Calculated properties

- tetragonal strontium titanate in No. 140, $\mathrm{Hg_{Ti}}$ center, charge -1, spin 1/2, about C1 symmetry, nucleus: Ti with 6 O at 1.86 to 2.03 Å, 3.95 Å from the atom with the most spin: HSE06 hybrid DFT (remark: this charge is never the stable one; some of the distortion may be the host's own) principal ⁴⁷Ti hyperfine value (smallest in size) -6.74 MHz, principal ⁴⁷Ti hyperfine value (middle in size) -6.83 MHz, principal ⁴⁷Ti hyperfine value (largest in size) -11.7 MHz, core-polarization part of the isotropic ⁴⁷Ti hyperfine coupling 0.68 MHz
- rutile titanium dioxide in No. 136, ($\mathrm{Ga_{Ti}}$–$\mathrm{Vac_{O}}$) defect complex, charge 0, spin 1/2, about C1 symmetry, nucleus: Ti with 6 O at 2.00 to 2.02 Å, with the most spin: HSE06 hybrid DFT (remark: hardly checked against measurements for such a metal; the defect's images may have set the spin's place; much of the isotropic part may be the PAW potential's error; the orbital term is left out, and may be large) principal ⁴⁷Ti hyperfine value (smallest in size) 10.2 MHz, principal ⁴⁷Ti hyperfine value (middle in size) 20.4 MHz, principal ⁴⁷Ti hyperfine value (largest in size) 52.6 MHz, core-polarization part of the isotropic ⁴⁷Ti hyperfine coupling 44.9 MHz